CaNiO (P42/mmc); r²SCAN+rVV10; E_form: -1.61 eV atom⁻¹
orthorhombic GaBSbAs (Pmm2, No. 25); HSE06 hybrid DFT (remark: doubtful: it includes the strain energy of another functional's geometry); E_form: 0.10 eV atom⁻¹